Calculated properties

Task: estimate the r²SCAN result for ZrRh4Ir (space group Cmmm).
Answer: incompressibility 254 GPa